- Au(111) [Fm3̄m]/SiS₂(010) [Ibam] stack: r2SCAN+rVV10 with HSE06 band edges (remark: this method failed a lab check: a barrier's change between two metals on one substrate) electron barrier 1.47 eV, hole barrier 2.41 eV